First-principles data

formula	case	theory	remark	BE(I 3d5/2) relative to E$_{vac}$ of the surface prior to adsorption (single-line experimental calibration) [eV]
(101) face of alpha-cristobalite SiO$_2$ carrying 4.9 hydroxyls per square nanometre as single silanols	I atom (in a molecule with no bond to the surface; bonded to 5 F) of intact adsorbed IF5, adsorbed at a surface density of 0.61 × 10¹⁴ per cm²	r2SCAN ΔSCF on r2SCAN+rVV10 geometries	its lab check passed, but had no case like this	632.42
hydroxylated monoclinic HfO2(-111), with 2.3 terminal OH and 2.3 bridging OH per nm²	I atom (bonded to Ti) of intact adsorbed TiI4, coverage 0.76 per nm²	HSE06 ΔSCF on r2SCAN+rVV10 geometries	its lab check passed, but had no case like this; a bond of the surface opens	624.65